Simulation summary

formula  space group  case  functional  density of states N(E) averaged over approximately E_F ± 0.4 eV [states/eV per atom]
LuGa3  Pm-3m  on the lattice of UGa3  r²SCAN-L  0.394